Computed values

- Sr4CoTaO8 [Cmmm], (010) surface, no spin: r2SCAN surface energy 0.8 J/m2